Calculated properties

1. GeCSi6 [R3, No. 146], Sb_Ge center, sublattice concentration 1/4: r²SCAN (remark: doubtful) DOS near EF (about ±0.4 eV) 0.178 states/eV per atom
2. fcc cobalt, neutral N_i center, 27-atom supercell: r²SCAN DOS near EF (about ±0.4 eV) 0.823 states/eV per atom, spin polarization near the Fermi level -66.15 %, total magnetic moment per cell 48.23 μB, largest local spin magnetic moment μ_spin 1.897 μB